First-principles data

At the HSE06 hybrid DFT level, K2Pt (Fm-3m) shows a theoretical minimum direct band gap of 2.31 eV.
According to r2SCAN meta-GGA, Ir2Be3 (P-3m1, trigonal) has a magnetic moment per atom of 0.0 μB/atom.
According to r2SCAN meta-GGA, Fe2(NH3)2S3 (C2) has a theoretical minimum direct band gap of 1.33 eV.
At the r2SCAN meta-GGA level, wurtzite-derived Mg2SbN3 (Cmc21) shows a bulk elastic modulus of 125 GPa.